DFT results

AlAg3 (Pm-3m) by r²SCAN (remark: doubtful: it includes the strain energy of another functional's geometry) -> mixing energy relative to Al and Ag in the Fm-3m structure -22.19 meV/atom